{"formula": "PtSSe", "case": "Cl substituting for Se in a sheet, 1 in 12", "xc": "PBEsol+SOC", "remark": "doubtful: it includes the strain energy of another functional's geometry", "substitutional energy [eV]": 0.74}
{"formula": "Ga2Al2NP3", "sg": "Pm", "case": "Cd substituting for Al (site 1 of 4), 1 in 8", "xc": "r²SCAN", "substitutional energy [eV]": 2.47}
{"formula": "marcasite-type RuN2", "case": "Ni-for-Ru substitution (Ni_Ru), 1 in 8", "xc": "HSE06", "substitutional energy [eV]": 0.13}
{"formula": "Ca2SnGeTe4", "sg": "P2/m, no. 10", "case": "Pb-for-Sn substitution (Pb_Sn), 1 in 4", "xc": "WC", "remark": "doubtful: it includes the strain energy of another functional's geometry", "substitutional energy [eV]": -0.18}
{"formula": "ZrReSe4", "case": "Bi-for-Re substitution (Bi_Re) in a sheet, 1 in 6", "xc": "PBEsol", "substitutional energy [eV]": 0.52}
{"formula": "Pb4Sn2S3Se3", "sg": "P1, no. 1", "case": "Ge-for-Pb substitution (Ge_Pb) (site 4 of 4), 1 in 8", "xc": "PET-OMAD-S (machine-learned potential)", "substitutional energy [eV]": 0.70}
{"formula": "W3CrB4", "sg": "P1", "case": "Ga substituting for B (site 4 of 4), 1 in 16", "xc": "PBEsol", "substitutional energy [eV]": 2.55}
{"formula": "Pt2CuAl", "sg": "P4/mmm, no. 123", "case": "Zn-for-Al substitution (Zn_Al), 1 in 8", "xc": "vdW-DF2", "remark": "doubtful: it includes the strain energy of another functional's geometry", "substitutional energy [eV]": 1.17}
{"formula": "K2NaSbCl6", "sg": "R3", "case": "Cs substituting for K (site 2 of 2), 1 in 8", "xc": "OFR2", "remark": "doubtful: it includes the strain energy of another functional's geometry", "substitutional energy [eV]": -0.24}
{"formula": "K5PdO2Br", "sg": "P4/mmm, no. 123", "case": "Sr-for-K substitution (Sr_K) (10-fold site), 1 in 20", "xc": "r2SCAN+rVV10", "substitutional energy [eV]": -0.52}
{"formula": "TiPdGe", "sg": "P-62m, no. 189", "case": "Fe-for-Pd substitution (Fe_Pd), 1 in 9", "xc": "PET-OMat-S (machine-learned potential)", "substitutional energy [eV]": 0.35}
{"formula": "In2AlPSb2", "sg": "Cm, no. 8", "case": "Ga-for-Al substitution (Ga_Al) (next to 2 P and 2 Sb), 1 in 6", "xc": "PBEsol", "substitutional energy [eV]": 0.23}